| Crystal | Symmetry | Case | Theory | Remark | Result | lab value |
|---|---|---|---|---|---|---|
| LiVCoAl | F-43m | -2.4% biaxial strain in the (001) plane | PBEsol+DMFT | - | maximum PM-phase persistent d-shell moment 0.037 Bohr magnetons; max. instantaneous d moment 1.917 Bohr magnetons | - |
| SnMgAg | I4mm | on the lattice of AgInSn | r2SCAN meta-GGA | - | mean nearest-neighbour distance 3.032 Å; Mg-site bond length averaged over the 12 nearest neighbours 3.177 Å | - |
| Al₄In₃P₄As₃ | R3m | - | r2SCAN meta-GGA | - | reciprocal of the direction-averaged inverse hole effective mass 0.265 m₀ | - |
| rock-salt TiN | Fm-3m | - | PET-MAD-S 1.6 (machine-learned potential) | without LO-TO splitting | maximum zone-center phonon frequency (no LO-TO splitting) 531 1/cm | - |
| SnSrRb₂S₄ | I4̄2m | - | LDA+SOC | doubtful: it includes the strain energy of another functional's geometry | ΔHf -1.3 eV per atom | - |
| ScK₃Cl₆ | R3̄ | +0.8% uniaxial strain along [0001] | HSE06+BSE | - | ground-state direct-exciton binding energy 2.354 eV; photon energy of the first optically allowed exciton resonance 3.948 eV; RI at 589 nm (incl. excitons) 1.756 | - |
| AlBNSb | Pmm2 | - | MS-B86bl | - | electronic DOS in a window of about ±0.2 eV centered on the Fermi energy 0.243 states/eV per atom; Fermi-surface average of vF 7.335 10⁵ m/s | - |
| SrBaCs₂Cl₆ | P4/m | - | r2SCAN meta-GGA | - | ΔHf -2.6 eV per atom | - |
| MnCo₄Fe | P6/mmm | +2.4% uniaxial strain along [0001] | DFT (PBEsol) | doubtful | magnetic moment per atom 0.7 μB/atom | - |
| SrCs₂F₄ | I4/mmm | - | HISS+SOC | - | calculated Eg (direct) 8.671 eV | - |
| GaCu₂Pt₃ | P2/m | - | HSE06 hybrid DFT | - | cell volume per atom 14 Å³/atom | - |
| AlAg₂BO₄ | I4̄ | - | DFT (PBEsol) | - | ΔHf -1.7 eV per atom | - |
| PdPtTe₄ | P2₁/c | - | r2SCAN+rVV10 | - | ΔHf -0.3 eV per atom | - |
| ordered La₂Se₂.₇₅S₀.₂₅ | Pm | - | MACE-MPA-0+D3(BJ) (machine-learned potential) | - | Voigt–Reuss–Hill shear modulus 31.78 GPa; Hill-averaged Young's modulus 82.13 GPa; frequency of the highest optical mode at Γ in the computed cell 233.2 1/cm; ΔE_mix vs. Pnma La₂S₃ and Pnma La₂Se₃ 1.370 meV atom⁻¹; ν_VRH 0.292; speed of sound (longitudinal, polycrystalline) 4.189 km/s | - |
| Sc₃Cu₃SiSe₈ | P4̄ | -1.2% biaxial strain in the (001) plane | HSE06 hybrid DFT | - | calculated electronic band gap 2.3 eV | - |
| In₂Au₂MgCa | P3̄m1 | - | r2SCAN meta-GGA | without LO-TO splitting | maximum zone-center phonon frequency (no LO-TO splitting) 210 1/cm | - |
| AlMoNbTi | P4mm | - | GAM | - | calculated electronic band gap 0.0 eV | - |
| Co₃Ge₂ | R3̄m | - | DFT (PBEsol) | - | electronic DOS in a window of about ±0.2 eV centered on the Fermi energy 1.056 states/eV per atom; spin polarization near EF -41.27 %; maximum site-projected spin moment 0.325 Bohr magnetons | - |
| Co₂YSiAs | Fmm2 | - | r2SCAN+rVV10 | - | magnetic moment per atom 0.3 μB/atom | - |
| PbSe | F4̄3m | - | r2SCAN meta-GGA | - | calculated electronic band gap 0.8 eV | PbSe (phase not stated): band gap 0.27 eV (300 K, direct, at L point) |
| LiNbO3-type MgSiO₃ | - | at 3 GPa | HSE06+BSE | - | ground-state direct-exciton binding energy 0.579 eV; photon energy of the first optically allowed exciton resonance 7.215 eV; RI at 589 nm (incl. excitons) 1.810 | MgSiO3 (phase not stated) at ambient pressure: refractive index 1.65 (at 589 nm) |
| Mo2InGaO6 | Pm | - | DFT (PBEsol) | - | lattice parameter along the a axis 5.327 Å; unit cell dimension b 3.180 Å; c-axis lattice parameter 7.713 Å; mass density 6.070 g/cm^3; mean nearest-neighbour distance 1.975 Å; ∠(a, c) of the conventional cell 98.35 deg | - |
| Ti₃Ta₂CN₄ | P6̄m2 | - | DFT (PBEsol) | - | electronic DOS in a window of about ±0.2 eV centered on the Fermi energy 0.642 states/eV per atom; spin polarization near EF 11.73 %; Voigt–Reuss–Hill shear modulus 178.7 GPa; Hill-averaged Young's modulus 446.0 GPa; C11 557.9 GPa; C12 175.4 GPa | - |
| Na2HfO3 | C2/c | - | r2SCAN meta-GGA | - | cell volume per atom 15 Å³/atom | - |